Computed values

Calculations on Pd8Sn3PbGe4 [Cm] with DFT (LDA) yield an average distance from Sn to its 8 nearest neighbors of 2.822 Å and an average distance from Pb to its 8 nearest neighbors of 2.876 Å.

Calculations on Pb2SnGeCl8 [P2/m] with DFT-PBE yield an average distance from Sn to its 8 nearest neighbors of 3.008 Å and an average distance from Ge to its 8 nearest neighbors of 2.920 Å.